First-principles data

Formula  Space group  Method  Remark  Bulk modulus [GPa]
Co₂PtNi₂  C2/m, No. 12  PBEsol  -  241
Mg₃RuPd₂InGe₂  Amm2, No. 38  PBEsol  -  106
GaAl₃As₂SbP  Pm, No. 6  PET-OMAD-S+D3(BJ) (machine-learned potential)  -  70
TiVRhGa  F4̄3m, No. 216  PBEsol  -  181
Sr₂TaTiNi₂As₄  C222, No. 21  r2SCAN  -  74
Ni₅Pd₃Cu₄Sn₄  Pmmm, No. 47  MACE-MPA-0 (machine-learned potential)  -  138
Sr₂CaRuO₆  Fm3̄m, No. 225  PBEsol  not the ground state  125
C38-type MnAlGe  -  PET-OMat-S (machine-learned potential)  -  120
TiTaNbRu₃  P4mm, No. 99  PBEsol  -  244
Y3Rh2Sn  P4/mmm  PBEsol  -  91
Pt6In8Si  R-3  r2SCAN  -  129
Ti₄MoC₄  I4/m, No. 87  MACE-MPA-0 (machine-learned potential)  -  252
Ba₂CaRuFe₂O₉  P3̄m1, No. 164  PBEsol  -  164
Zn₃SiGe₂P₆  C2, No. 5  MACE-MPA-0 (machine-learned potential)  -  76
Hf₄Ir₄Co₄ZnIn₃  P4̄3m, No. 215  PET-OMat-S (machine-learned potential)  -  171
MgIn₂  C2/c, No. 15  SevenNet-l3i5 (machine-learned potential)  doubtful  35
Al4P2AsSb  P3m1  MACE-MPA-0 (machine-learned potential)  -  78
K5AuO2Te  P4/mmm  HSE06  -  24
Co₄Cu₅AgAl₄  P1̄, No. 2  MACE-MPA-0 (machine-learned potential)  -  137
Hf₄VC₅  I4/mmm, No. 139  PBEsol  -  254
K₂O₆ICl  Pm, No. 6  PBEsol  -  19
Ni2InBi3  P42/mcm  PBEsol  -  83
VW₂Si₆  I4/mmm, No. 139  PBEsol  -  216
Zr₅NO₂  C2/c, No. 15  MACE-MPA-0 (machine-learned potential)  -  182